Computed values

Compound  Symmetry  System  Theory  Result
AlAs (aluminum arsenide)  -  cobalt interstitial migration, zinc-blende, charge state +1, unpaired electrons: 2  RPA+ on HSE06's orbitals  migration energy for three-dimensional diffusion 0.79 eV
Zn4BeS5  I-4m2, No. 119  neutral missing beryllium atom, Be-rich  r2SCAN  energy of formation 4.64 eV
Hf2Si0.5Ga0.5  I4/mcm  random alloy  r2SCAN  mean first-shell distance R for Hf–Si pairs 2.81 Å; mean first-shell distance R for Hf–Ga pairs 2.84 Å; mean separation between nearest-neighbor silicon atoms 2.60 Å; mean first-shell distance R for Si–Ga pairs 2.61 Å; mean separation between nearest-neighbor gallium atoms 2.62 Å
BaSrNi4Ge2  P-6m2  (0001) surface, ending in half a plane of Ba over Ni  r2SCAN  mean tensile surface stress (τ11 + τ22)/2 0.7 N/m
CaHAsO4·2H2O  Cc, No. 9  -  r²SCAN+rVV10  exfoliation energy 40.2 meV Å⁻²; exfoliation energy 51 meV per atom; exfoliation energy of the unrelaxed monolayer 62.1 meV Å⁻²; IE (monolayer) 6.78 eV
LiB13C2  Imma, No. 74  missing lithium atom  r²SCAN with HSE06 band edges  acceptor ionization energy (0/−) 0.16 eV; (0/−) acceptor level below the conduction band 3.23 eV
(Ba0.35Sr0.65)2CuO3  Immm, No. 71  random mixed crystal  r2SCAN  ΔEf -2.26 eV per atom
SrMnIrO6(0001)  P312, No. 149  top layer a half layer of Sr, then 3 O, from the bulk band edges  r²SCAN+U  ionization potential (IP) 3.45 eV